DFT results

Q: What does PET-OMat-S (machine-learned potential) give for HfNi2Te3 (space group C2/m)?
A: The bulk modulus is 47 GPa.

Q: What does r2SCAN+D3(BJ)-ATM give for a neutral Al vacancy defect (site 1 of 5) in GaAl₇N₈ (space group Amm2, no. 38) (48-site supercell) (remark: doubtful: the moment doesn't fit the electron count, so bands are partly filled on this k-mesh)?
A: The net spin moment of the cell is 0.741 μB and the largest spin moment on one atom is 0.343 μB.

Q: What does r2SCAN+D3(BJ)-ATM give for Sc₂TaBC (space group C2, no. 5)?
A: The volume is 15.3 Å³ per atom.

Task: estimate the HSE06 result for a (100)-oriented NaAg₂AsO₄ surface (space group I-42m, no. 121) (slab thickness = 4.9 Å).
Answer: electron affinity 3.31 eV

Q: What does HSE06 give for a (100)-oriented Sc₅Co₂In₄ surface (space group Pbam, no. 55) (slab thickness = 3.7 Å)?
A: The computed band gap is 0.00 eV.

Task: estimate the TASK result for Sb2AsS2 (space group C2/m).
Answer: computed widest gap near the Fermi level 0.671 eV and computed gap between filled and empty levels 0.671 eV

Task: estimate the HSE06 result for the (010) face of AgAlS₂ (silver thioaluminate) (space group Pna2₁, no. 33) (slab thickness = 7.9 Å).
Answer: computed band gap 3.28 eV
Measurements on bulk AgAlS2 (chalcopyrite, I-42d) find a band gap of 3.13 eV.

Q: What does SOGGA give for MgCd2CuO4 (space group Cmmm)?
A: The computed band gap is 0.20 eV.